Ge(111) surface with each topmost Ge atom bonded to one H atom, etch step (*Ge)SiI3 + HF(g) → *GeH + SiI3F(g) (HF breaking the last Si-Ge back bond), cell area 1.25 nm²
functional: HSE06-D3(BJ)//r²SCAN+rVV10 with a ωB97M-V cluster correction
remark: not checked against measurements
reactant adsorption energy (negative if bound): -0.19 eV
overall reaction energy (isolated reactants to isolated products): -0.38 eV
reaction energy before product desorption (relative to isolated reactants): -0.87 eV
desorption energy of the gas-phase product: 0.49 eV

hydroxylated α-cristobalite SiO2(101) with 4.9 single silanols per nm², reaction O-SbCl2* + H2S → O-SbCl(SH)* + HCl (co-reactant's ligand exchange; following O-H* + SbCl3 → O-SbCl2* + HCl; the grafted Sb is bonded to one O of the surface), 1.63 nm² supercell
functional: r²SCAN+rVV10
remark: not checked against measurements
adsorption energy before reaction (negative if bound): -0.46 eV
reaction energy ΔE, separated reactants → separated products: 0.33 eV
reaction energy for the lowest-energy site found, between separated reactants and separated products: 0.24 eV
energy of the adsorbed products relative to the separated reactants, before desorption: 0.00 eV
product desorption energy: 0.32 eV

Si(100)-(2×1) with a monolayer of hydrogen (one H on every dimerized Si), reaction Si-H* + BEt3 → Si-BEt2* + C2H6 (ligand exchange on a hydrogen-ended surface), cell area 1.18 nm²
functional: HSE06-D3(BJ)//r²SCAN+rVV10 with a CCSD(T) cluster correction
remark: not checked against measurements
reactant adsorption energy (negative if bound): -0.55 eV
overall reaction energy ΔE (isolated reactants → isolated products): -0.33 eV
reaction energy ΔEr before product desorption, referenced to the separated reactants: -0.54 eV
gaseous product desorption energy: 0.21 eV

β-Si3N4(0001) with respective NH2 and NH surface densities of 6.0 and 6.0 nm⁻², reaction N-H* + Al(OMe)3 → N-Al(OMe)2* + MeOH (first ligand exchange), cell area 1.50 nm²
functional: HSE06-D3(BJ)//r²SCAN+rVV10 with a ωB97M-V cluster correction
remark: not checked against measurements
reactant adsorption energy (negative if bound): -2.10 eV
overall reaction energy ΔE (isolated reactants → isolated products): -0.84 eV
reaction energy ΔEr before product desorption, referenced to the separated reactants: -1.28 eV
gaseous product desorption energy: 0.44 eV